Calculated properties

zinc-blende GaP (space group F-43m), W on Ga's site, charge +1, spin 1, about Td symmetry, nucleus: P with 4 Ga at 2.35 to 2.37 Å, 4.54 Å from the atom with the most spin, mean of 12 alike
functional: r²SCAN on HSE06 geometries
remark: the isotropic part lacks core polarization
isotropic component of the phosphorus-31 hyperfine tensor: 1.95 MHz
anisotropic part of the ³¹P hyperfine tensor, (A∥ − a$_{iso}$)/2: -0.51 MHz

Mo(110), with half a layer of O in threefold hollows (2×1), then modified (added F: 7.2 per nm²), recoil ejection of F from the surface, F atom 0.02 Å below the topmost atom, with 3 F-Mo bonds to the surface, recoil along the outward surface normal, 1.12 nm² cell, 0 K
functional: r²SCAN molecular dynamics
remark: this method missed its lab check on differences between elements' cohesive energies; from the kinematics of one elastic head-on hit from behind, so not a sputtering threshold
minimum He projectile energy E$_{min}$ for the threshold recoil: 8.89 eV
minimum Ne projectile energy E$_{min}$ for the threshold recoil: 5.12 eV
minimum Ar projectile energy E$_{min}$ for the threshold recoil: 5.85 eV
minimum Kr projectile energy E$_{min}$ for the threshold recoil: 8.48 eV
minimum Xe projectile energy E$_{min}$ for the threshold recoil: 11.6 eV
threshold electron energy for knock-on ejection: 42.5 keV

gas-phase dissociation Mg(OH)(Me-amd) → Mg(Me-amd) + OH, Me-amd: N,N'-dimethylacetamidinato
functional: r²SCAN-D4//ωB97X-D3(BJ)
remark: not checked against measurements
D_0: 4.71 eV

cubic InP (space group F$\bar{4}$3m), carbon–vacancy complex (C$_{P}$–V$_{P}$), charge +2, atom: C with 4 In at 2.17 to 2.27 Å, part of the defect
functional: HSE06 ΔSCF on r²SCAN geometries
remark: such values missed their lab check; one k-point can split like atoms by about 0.3 eV
C 1s binding energy minus that of carbon substituting for phosphorus in charge state -1: 0.85 eV

amorphous In-Ga-Zn oxide (In:Ga:Zn = 1:3:2), Ga atom (bonded to 4 O; 3.64 Å from the defect) at interstitial H (charge -1; as H on metal; nearest metals Zn at 1.6 Å, Ga at 1.9 Å, Ga at 2.7 Å, Zn at 2.7 Å and Zn at 3.6 Å)
functional: HSE06 on r²SCAN geometries
remark: such values missed their lab check; a learned potential made the glass; usually not the lowest form at this charge
⁷¹Ga NMR quadrupolar coupling parameter C_Q: 9.1 MHz

amorphous phase of In-Ga-Zn-O with 3:1:2 cation stoichiometry, O atom (bonded to 2 In and 2 Zn; 3.78 Å from the defect) at an O vacancy with one H 2.1 Å away (charge -1; as H on metal; the missing O was bonded to 3 In; the metals nearest to the vacant site are In at 1.8 Å, In at 2.1 Å, In at 2.5 Å, In at 3.7 Å and In at 3.7 Å)
functional: r2SCAN
remark: not checked against measurements; a learned potential made the glass; the structure isn't a minimum in HSE06; it may ionize in a larger cell; metals trap two of the electrons, and in HSE06 such forms are almost never as stable as charge +1; without the cell's charged background, about 0.2 eV higher per unit of positive charge; with the core hole its sign may differ
initial-state O 1s core-level binding energy shift relative to the O average in the defect-free film: -0.10 eV
change in the atom's initial-state O 1s binding energy on introducing the defect: -0.07 eV

bare Pt(111), reaction Me* + H* → CH4 (ligand's removal by adsorbed hydrogen; following CH4 → Me* + H*), 1.07 nm² cell
functional: r²SCAN+rVV10
remark: its electronic state is in doubt
zero-point energy correction to the activation energy: 0.00 eV
zero-point vibrational contribution to the energy of reaction to the separated products: 0.10 eV

bond-breaking step Si$_3$H$_8$* → SiH$_3$SiH$_2$* + SiH$_3$* on C54-TiSi$_2$(131) (a < b < c) terminated in Si/Ti
functional: harmonic transition-state theory on rev-vdW-DF2
remark: this method missed its lab check on barriers; an adsorbate has partly split; it probably has a faster way to split; only an estimate, as no saddle converged
base-10 logarithm of the per-site reverse rate constant in s⁻¹ at 300 °C and unit coverages: 0.1

freestanding ZrO$_2$ membrane with (100) faces and 8 cation layers, derived from the tetragonal P42/nmc polymorph, indexed with a = 3.6 Å, b = 3.6 Å, c = 5.2 Å, coverage of 5 H$_2$O per 37 Å² on each surface
functional: PBEsol on r²SCAN+rVV10 geometries
remark: not checked against measurements; it may have no barrier to the lower form; only metastable
E$_{rel}$ w.r.t. monoclinic P21/c bulk and H$_2$O(g) at 0 K: -179.1 meV per cation

antimonselite (Sb$_2$Se$_3$), interstitial ruthenium atom (Ru$_{i}$)
functional: DD-RSH-CAM
r$_{min}$(Ru–Sb), charge state q = +3: 2.52 Å
r$_{min}$(Ru–Sb), charge state q = +2: 2.49 Å
r$_{min}$(Ru–Se), charge state q = -2: 2.52 Å

bare Ge(100) p(2×2) surface with tilted dimers, N atom (bonded to 2 H and N) of intact adsorbed N2H4, 0.78 nm⁻² coverage
functional: r²SCAN+rVV10
d_N-H: 1.02 Å
N–N bond length: 1.45 Å
height along the surface normal, measured from the adsorbate-free slab's topmost heavy atom: 1.4 Å

Zn$_2$SiO$_4$ (amorphous), reaction Si-O + NH3 → Si-NH2 + H-O of one molecule with one Si-O bond, one representative site: d(Si–O) = 1.63 Å, attacked Si neighbors 4 O, leaving O neighbors 1 Si + 2 Zn, ∠Si–O–X = 124°, 129° from this bond
functional: transition-state theory on r²SCAN+rVV10
remark: not checked against measurements; a learned potential made the glass; other bonds change too; the search is unsure in glasses with a metal; the attacked bond doesn't fully break; counted from a lower form of the glass; no tunnelling or back reaction
log10 per-bond rate (s⁻¹, equilibrated with 1 bar of gas, 400 °C): -9.8
log10 per-bond rate (s⁻¹, equilibrated with 1 bar of gas, 900 °C): -3.6

gas-phase adduct of RhCl(CO)$_2$ with H$_2$S preceding oxidative addition to form RhH(SH)Cl(CO)$_2$, singlet state
functional: r²SCAN-D4//ωB97X-D3(BJ)
remark: not checked against measurements
298 K enthalpy referenced to the isolated reactants: -110.4 kJ mol⁻¹

monoclinic HfO2 (space group P21/c), Ca on Hf's site next to Sn on Hf's site, charge -1, spin 1/2, about C1 symmetry, nucleus: O with 1 O at 2.16 Å and 3 Hf at 2.16 to 2.18 Å, 2.16 Å from the atom with the most spin
functional: PBEsol on HSE06 geometries
remark: this charge is never the stable one
¹⁷O hyperfine coupling (A$_{xx}$ + A$_{yy}$ + A$_{zz}$)/3: -47.6 MHz
anisotropic part b of the ¹⁷O hyperfine interaction (A∥ = a$_{iso}$ + 2b): -69.9 MHz
e²qQ/h for ¹⁷O: -6.44 MHz
site spin magnetisation (Voronoi-cell integration): 0.442 electrons

hexagonal Ti (space group P6$_3$/mmc), freestanding 0.7-nm-thick (0001)-oriented thin film, at 300 K, for charge transport in the [1$\bar{1}$00] direction in a slab of 3 atomic planes
functional: PBEsol on rescaled r²SCAN geometries
remark: not checked against measurements; functionals differ widely on its moments
conductance per unit width in the ballistic limit: 10.1 G₀/nm
Sharvin conductance per unit area: 1.13 ×10¹⁵ S/m²
conductance per unit cross section relative to bulk in the ballistic limit: 1.80
conductivity relative to bulk at the same constant relaxation time: 1.61
majority-spin fraction of the ballistic conductance: 44 %

transition state for the gas-phase protolysis reaction BBr3 + (CH3)2NNH2 → BBr2NHN(CH3)2 + HBr, along the singlet reaction coordinate
functional: ωB97X-D3(BJ)
absolute value of the imaginary frequency: 410 cm⁻¹
q$_{Hirshfeld}$ (first reactant fragment): -0.32 e

orthorhombic C1 Mo2 (space group Pbcn), hafnium diffusion via vacancies, on the Mo site, paired with a V_Mo, axes a < c < b
functional: r2SCAN
remark: not checked against measurements
solute–vacancy binding energy (positive = attractive): 0.05 eV

rutile-type TiO$_2$ with 1 substitutional Lu on the Ti sublattice and 1 interstitial H per 16-formula-unit cell, most stable of the configurations tested, unstressed P1 structure, axes as in ideal rutile with a ≤ b
functional: PBEsol on r²SCAN+rVV10 geometries
remark: not checked against measurements; the rutile cell can't hold a distortion that may lower it
mean Z*$_{aa}$(O): -2.95 e
average O Born charge Z* parallel to b: -2.99 e
average dynamical effective charge of oxygen in the c direction: -3.60 e
mean Z*$_{aa}$(H): 0.77 e
average H Born charge Z* parallel to b: 0.55 e
average dynamical effective charge of hydrogen in the c direction: 0.45 e

elementary step HCl* → Cl* + H* on the Al-terminated Al$_3$Ta(110) surface bearing 8.6 pre-adsorbed Cl per nm², in-plane cell area 1.4 nm²
functional: r²SCAN+rVV10//rev-vdW-DF2
remark: the same calculation in rev-vdW-DF2 missed its lab check on clean surfaces' barriers; the layer has a lower arrangement that the search missed; the surface itself rearranges; may include a further rebuilding of the surface
energy of the activated complex relative to the reactant in the gas phase: 0.48 eV
transition-state energy relative to that on the clean surface, both referenced to the gas phase: 0.60 eV

InGaZnO4 (R3m) with Mn on 11.1% of the In sites (1.4×10²¹ cm⁻³), crystal with Ga and Zn in separate layers, periodic array of neutral dopants, at the undoped r2SCAN lattice, no spin-orbit coupling
functional: LAK on r²SCAN geometries
remark: not checked against measurements
ratio of doped to pristine conduction band velocity where E$_F$ would lie with one electron per dopant, corrected for the array's zone folding: 0.96
unfolded conduction-band spectral weight at the Fermi level expected for one electron per dopant: 94 %
fraction of conduction-band weight on manganese at the level one electron per dopant would fill to: 3.3 %
pre-doping CB weight on the replaced atom at E$_F$ for 1 e⁻ per dopant: 2.9 %

one Hf atom on free-standing graphene with a six-atom hole (one ring) whose 6 rim atoms each carry one F
functional: RPBE on r²SCAN+rVV10 geometries
remark: the same calculation in r2SCAN+rVV10 missed its lab check; a lower state that displaces an atom of the sheet isn't counted
E$_{ads}$ at the most favorable site, referenced to the isolated atom, positive for binding: 1.22 eV
ΔE at the most stable site, relative to an adatom on the defect-free sheet: -0.33 eV

amorphous indium gallium oxide with an atomic In:Ga ratio of 1:5, O atom (bonded to 1 In and 2 Ga; 2.72 Å from the defect) at interstitial H (charge -1; as H on metal; nearest metals Ga at 1.6 Å, In at 2.3 Å, Ga at 3.0 Å, In at 3.1 Å and Ga at 3.2 Å)
functional: r2SCAN
remark: not checked against measurements; a learned potential made the glass; usually not the lowest form at this charge; without the cell's charged background, about 0.2 eV higher per unit of positive charge; with the core hole its sign may differ
initial-state O 1s core-level binding energy shift relative to the O average in the defect-free film: 0.26 eV
change in the atom's initial-state O 1s binding energy on introducing the defect: -0.17 eV

a-Ga$_2$O$_3$, O atom (bonded to 3 Ga; 3.71 Å from the defect) at an O vacancy (charge +2; the missing O was bonded to 3 Ga; nearest metals Ga at 1.9 Å, Ga at 2.1 Å, Ga at 2.4 Å, Ga at 3.5 Å and Ga at 3.5 Å)
functional: r2SCAN
remark: not checked against measurements; a learned potential made the glass; without the cell's charged background, about 0.2 eV higher per unit of positive charge; with the core hole its sign may differ
initial-state O 1s core-level binding energy shift relative to the O average in the defect-free film: 0.47 eV
change in the atom's initial-state O 1s binding energy on introducing the defect: 0.24 eV

Si(110) surface with all other sites capped by H, band of the antisymmetric deformation of CH3 bonded to Ge (2 modes per cell) at the reacting site before the step CH3* + H* → CH4(g) (at two bonded surface atoms (Ge-CH3 and Ge-H)), in-plane cell area of 1.3 nm²
functional: r²SCAN+rVV10
ω$_{harm}$ (intensity-weighted mean): 1437 cm⁻¹
harmonic wavenumber ν̃ of the deuterated analogue (D instead of H): 1039 cm⁻¹

Sr$_5$Ti$_4$O$_{13}$ in the Ruddlesden-Popper structure with potassium on strontium sites and tantalum on titanium sites (1 K and 1 Ta in 2 formula units), minimum-energy arrangement found, unstressed, space group C2, Ruddlesden-Popper parent axes a ≤ b
functional: LDA
remark: not checked against measurements; includes local shifts around the defects
mean Ti polar displacement along the a axis: 0.000 Å
average Ti polar off-centering along b: 0.000 Å
avg. Ti polar shift ∥ c: 0.035 Å

gas-phase ion-pair formation e⁻ + ZrCpBr2 → ZrCpBr⁺ + Br⁻ + e⁻
functional: CCSD(T)//ωB97X-D3(BJ)
remark: not checked against measurements
reaction threshold energy from thermochemistry at 0 K: 7.63 eV

2H-WSe$_2$, substitutional nitrogen on the selenium site (N$_{Se}$), 2H stacking, experimental cell dimensions, defect charge -1, trigonal C3v configuration
functional: HSE06
mean N–W distance (defect N to 3 W neighbours): 2.008 Å

tetragonal Al3 Nb1 (space group I4/mmm), D0_22, constant P = 4 GPa, tension ∥ [100], other stress components relaxed, stress and strain relative to the hydrostatically compressed cell
functional: RPBE
σ$_{true}$ at 1% tensile strain: 2.14 GPa
σ$_{true}$ at 2.5% tensile strain: 5.29 GPa
σ$_{true}$ at 5% tensile strain: 10.3 GPa
σ$_{true}$ at 7.5% tensile strain: 14.8 GPa
σ$_{true}$ at 10% tensile strain: 18.7 GPa
σ$_{true}$ at 12.5% tensile strain: 21.6 GPa

N on O's site in amorphous Ga-Zn oxide (Ga:Zn = 2:1), at an O site originally bonded to Ga at 1.94 Å, Zn at 1.97 Å, Zn at 1.98 Å, Ga at 2.13 Å, Fermi level at the conduction band minimum, against ½N2 and ½O2
functional: DD-PBE0
remark: a learned potential made the glass; not checked against measurements, and a related check on crystals missed; one site in one model; includes a lasting rearrangement of the glass
formation energy in charge state +1: 6.78 eV

gaseous P(CF3)2, name: bis(trifluoromethyl)phosphorus
functional: binary-encounter-Bethe (BEB) theory on G0W0 levels//ωB97X-D3(BJ)
remark: not checked against measurements
electron energy at the ionization cross section maximum: 108 eV

layered hexagonal (held flat) AlN with Ca on 8.33% of the cation sites and Ti on 8.33% of the cation sites, clamped to the wurtzite phase's (0001) plane at 0% biaxial strain, one quasi-random Al40Ca4Ti4N48 cell
functional: r²SCAN+rVV10
ECN of N: 3.4
average bond distance of N to its bonded neighbors: 1.852 Å

amorphous In-Zn oxide (In:Zn = 5:1), O atom (bonded to 4 In; 2.83 Å from the defect) at interstitial H (charge -1; as H on metal; nearest metals In at 1.9 Å, In at 2.0 Å, Zn at 2.7 Å, In at 2.9 Å and In at 3.5 Å)
functional: HSE06 on r²SCAN geometries
remark: such values missed their lab check; a learned potential made the glass; usually not the lowest form at this charge; includes a lasting rearrangement of the glass
¹⁷O quadrupole coupling constant (C_Q): 3.25 MHz